Simulation summary

We ran r²SCAN on crystalline Re3Tc on amorphous Al2O3 with 2 O/nm² between them (remark: a learned potential made the glass; this method failed its lab check) and found that its effective gate work function φ_m,eff is 4.682 eV. We ran r²SCAN on a Hf3Sc gate electrode on Al2O3 (remark: a learned potential made the glass; this method failed a lab check: effective work function on HfO₂) and found that its effective gate work function φ_m,eff is 3.688 eV. When Lu3Mg on amorphous SiO2 is calculated with r²SCAN (remark: a learned potential made the glass), the effective gate work function φ_m,eff is 3.317 eV, the work function of the metal surface exposed by separating the interface is 3.067 eV and the work of separation with slabs frozen at the interface geometry is 3.213 J m⁻². We ran r²SCAN on a crystalline Al3Re gate electrode on HfO2, interfacial oxygen 2 nm⁻² (remark: a learned potential made the glass; this method failed its lab check) and found that its effective gate work function φ_m,eff is 3.711 eV. We ran r²SCAN on a CdNb gate electrode on HfO2 (remark: a learned potential made the glass; this method failed a lab check: effective work function on HfO₂) and found that its effective gate work function φ_m,eff is 3.742 eV. We ran r²SCAN on a Nb3Fe gate electrode on Al2O3 (remark: a learned potential made the glass; this method failed a lab check: effective work function on HfO₂) and found that its effective gate work function φ_m,eff is 3.928 eV. When largely disordered CaZn on amorphous HfO2 with 7 O/nm² between them is calculated with r²SCAN (remark: a learned potential made the glass; this method failed its lab check), the effective gate work function φ_m,eff is 3.456 eV. When HfMo on amorphous ZrO2 is calculated with r²SCAN (remark: a learned potential made the glass; this method failed a lab check: effective work function on HfO₂), the effective gate work function φ_m,eff is 3.737 eV. We ran r²SCAN on a largely disordered CrHf gate electrode on HfO2, interfacial oxygen 4.5 nm⁻² (remark: a learned potential made the glass; this method failed its lab check) and found that its effective gate work function φ_m,eff is 3.445 eV. When a Ru3Tl gate electrode on Al2O3 is calculated with r²SCAN (remark: a learned potential made the glass; this method failed a lab check: effective work function on HfO₂), the effective gate work function φ_m,eff is 4.144 eV. We ran r²SCAN on a crystalline PdRu gate electrode on HfSiO4 (remark: a learned potential made the glass; this method failed its lab check) and found that its effective gate work function φ_m,eff is 5.091 eV. We ran r²SCAN on a crystalline Nb3WC4 gate electrode on ZrO2, interfacial oxygen 4.5 nm⁻² (remark: a learned potential made the glass; this method failed its lab check) and found that its effective gate work function φ_m,eff is 4.036 eV. When a Bi3Hf gate electrode on HfO2 is calculated with r²SCAN (remark: a learned potential made the glass; this method failed a lab check: effective work function on HfO₂), the effective gate work function φ_m,eff is 3.804 eV. When crystalline NbZr on amorphous HfO2 with 7 O/nm² between them is calculated with r²SCAN (remark: a learned potential made the glass; this method failed its lab check), the effective gate work function φ_m,eff is 3.559 eV. We ran r²SCAN on a CaTl gate electrode on HfO2 (remark: a learned potential made the glass; this method failed a lab check: effective work function on HfO₂) and found that its effective gate work function φ_m,eff is 3.277 eV. We ran r²SCAN on a largely disordered Hf3Ba gate electrode on ZrO2 (remark: a learned potential made the glass; this method failed its lab check) and found that its effective gate work function φ_m,eff is 3.602 eV.